First-principles data

Calculations on Ga6NP3Sb2 (P3m1) with PBE yield a volume of 22.2 Å3/atom. Calculations on ordered In0.75Ga0.25Se (P3m1) (-0.5% uniaxial strain along [1-100]) with PBE+D3(BJ) yield a calculated direct band gap of 0.353 eV. With SevenNet-l3i5+D3(BJ) (machine-learned potential), we obtain for Cs2YAsSe (P-6m2) (+2% biaxial strain in the (0001) plane, other dimensions held) an E_strained − E_unstrained of 7.872 meV atom⁻¹ and an average in-plane stress (σxx + σyy)/2 (tensile > 0) of 1.347 GPa. With r2SCAN, we obtain for VGeSi (Fdd2) (on the lattice of MoGeSi) an average distance from each atom to its closest neighbor of 2.568 Å and a ⟨dNN⟩ (V site, 10-fold coordination) of 2.680 Å. With PBEsol, we obtain for MnS (Cmc21) a lattice parameter along the a axis of 3.815 Å, a lattice constant b of 6.420 Å, a lattice constant c of 6.320 Å, a ρ of 3.733 g/cm^3, an average distance from each atom to its closest neighbor of 2.316 Å and a shortest Mn nearest-neighbour distance of 2.316 Å. Experiment gives MnS (α, Fm-3m) a density of 3.99 g/cm³ (pycnometry). With HSE06, we obtain for La3AgSiS7 (P63) (-1.5% biaxial strain in the (0001) plane) a calculated direct band gap of 3.146 eV. With PBE, we obtain for ordered Nb0.75Ta0.25Si2 (C222) a formation energy of -0.51 eV atom⁻¹. Calculations on AgHg2GaS4 (Pmn21) with PBEsol yield a volume of 23.2 Å3/atom. With revPBE, we obtain for Mg3CdZn2Se6 (P3m1) (remark: doubtful: it includes the strain energy of another functional's geometry) a formation energy of -0.93 eV atom⁻¹. Calculations on ordered In0.25Ga0.75N (Pm) (+2% uniaxial strain along [010], other dimensions held) with PBE yield a harmonic average of the effective mass of holes over crystal directions of 0.280 mₑ, an E_strained − E_unstrained of 4.114 meV atom⁻¹ and a σ_uniaxial (tensile > 0) of 5.231 GPa. With PBEsol, we obtain for Ti3GeO8 (P3m1) (+2% biaxial strain in the (11-20) plane) (remark: doubtful) a harmonic average of the effective mass of holes over crystal directions of 1.375 mₑ. Calculations on PbTiO2Te (P4/mmm) with LDA yield a volume of 17.7 Å3/atom.